DFT results

DD-r2SCAN predicts that a complex of gallium on the zinc site and an indium vacancy in IGZO (#10) (with its cations ordered, on the In site with 6 O neighbours at a mean 2.19 Å, net spin 2 μB at charge 0 and 1 μB at charge -1) (remark: one charge is never the lowest (negative U); the same atoms are lower as another defect; such barriers missed their lab check, and real ones can be far lower) has an electron capture barrier from Marcus theory (initial charge state 0) of 0.28 eV and a non-radiative hole-capture barrier by Marcus theory, starting from charge state -1 of 0.00 eV.
DFT-r2SCAN predicts that a complex of oxygen-site carbon and hafnium-site lanthanum in monoclinic hafnia (#14) (on the O site with 4 Hf neighbours at a mean 2.20 Å, net spin 0 μB at charge -1 and 1 μB at charge -2, in a metastable form at charge -2) (remark: a lower electronic state was found; from an extrapolated curve; such barriers missed their lab check, and real ones can be far lower) has an electron capture barrier from Marcus theory (initial charge state -1) of 0.04 eV.
DFT-HSE06 predicts that a complex of a zinc substitutional and cobalt in an interstitial position in silicon (net spin 1 μB at charge 0 and 2 μB at charge -1) (remark: the spin is unsure; the carrier changes its orbital on the way; such barriers missed their lab check, and real ones can be far lower) has an electron capture barrier from Marcus theory (initial charge state 0) of 0.86 eV and a non-radiative hole-capture barrier by Marcus theory, starting from charge state -1 of 0.14 eV.
DD-r2SCAN predicts that B on C's site next to Mg on Si's site in 4H-SiC (P63mc) (on the hexagonal site of Si and the quasi-cubic site of C, net spin 1 μB at charge 0 and 0 μB at charge -1) (remark: one charge is never the lowest (negative U); such barriers missed their lab check, and real ones can be far lower) has a non-radiative hole-capture barrier by Marcus theory, starting from charge state -1 of 0.15 eV.